## amorphous Ga-Zn oxide (Ga:Zn = 1:5), Zn atom (bonded to 4 O; 1.96 Å from the defect) at an O vacancy (charge +2; the missing O was bonded to 4 Zn; nearest metals Zn at 2.0 Å, Zn at 2.2 Å, Zn at 2.6 Å, Zn at 2.9 Å and Zn at 3.3 Å)
LAK on r2SCAN geometries results
remark: such values missed their lab check; a learned potential made the glass
⁶⁷Zn NMR quadrupolar coupling parameter C_Q: -14.4 MHz